DFT results

Within r2SCAN+rVV10, the reaction SiCl2(g) → SiCl2* (addition to dangling bonds; the Si atom bridges the two sites) at the two atoms of the upper terrace's last dimer (bare Si and bare Si) on otherwise H-passivated Si(001)-2×1 surface with rebonded SB steps (4.73 nm² cell) is found to have a ZPE(product) − ZPE(separated reactants) of 0.06 eV.